{"formula": "ZrCo4Pt", "sg": "F-43m, No. 216", "xc": "DFT-r2SCAN", "density ρ [g cm⁻³]": 11}
{"formula": "La8Zn", "sg": "I4/mmm, No. 139", "xc": "DFT-r2SCAN", "remark": "elastically unstable", "density ρ [g cm⁻³]": 6.43}
{"formula": "SrYAuSe2S", "sg": "Cmcm, No. 63", "xc": "DFT-r2SCAN", "density ρ [g cm⁻³]": 6.40}
{"formula": "Ba8P4OF2", "sg": "I4/mmm, No. 139", "xc": "r²SCAN+rVV10", "density ρ [g cm⁻³]": 4.73}
{"formula": "YBi5", "sg": "Cmmm, No. 65", "xc": "r²SCAN+rVV10", "density ρ [g cm⁻³]": 10.3}
{"formula": "YMgInTe3", "sg": "Cmcm, No. 63", "xc": "r²SCAN+rVV10", "remark": "elastically unstable", "density ρ [g cm⁻³]": 5.24}
{"formula": "Ca3Rh4Ge13", "sg": "Pm-3n, No. 223", "xc": "DFT-r2SCAN", "density ρ [g cm⁻³]": 6.68}
{"formula": "Rb2KBi2Cl9", "sg": "P321", "xc": "r²SCAN+rVV10", "density ρ [g cm⁻³]": 3.50}
{"formula": "Ba2Mg4AlGe3", "sg": "P-4m2, No. 115", "xc": "DFT-r2SCAN", "density ρ [g cm⁻³]": 4.08}
{"formula": "Sr2TiSnO6", "sg": "C2/m, No. 12", "xc": "DFT-r2SCAN", "density ρ [g cm⁻³]": 5.78}
{"formula": "InMo4O6", "sg": "P4/mbm", "xc": "r²SCAN+U", "density ρ [g cm⁻³]": 6.81}
{"formula": "La2Rh4Sb3Te", "sg": "P-4m2, No. 115", "xc": "DFT-r2SCAN", "density ρ [g cm⁻³]": 8.93}